Computed values

compound  space group  method  ΔE_f [eV/atom]
Pt2P  I4/mmm  PBE  -0.3
titanium cobalt boride (Ti3Co5B2)  P4/mbm  r2SCAN  -0.5
cadmium iron fluoride (CdFeF4)  I41/a  r²SCAN+U  -2.5
manganese iridium germanide (MnIrGe)  P4/nmm  r2SCAN  -0.4
Mn4FeCoAl2  P-4m2  r²SCAN+rVV10  -0.2
manganese cobalt nickel silicide (Mn2Co3NiSi2)  R3m  r2SCAN  -0.5
Li5CuN2  P6/mmm  r2SCAN  -0.4
rubidium orthovanadate (Rb3VO4)  Cc  r2SCAN  -2.3
KTl2InF6  P21/c  r2SCAN  -2.5
Mn7O12  P-1  r²SCAN+U  -1.9
Tl3PS6  P1  r2SCAN  -0.3
GdWB3  P21/m  r2SCAN  -0.6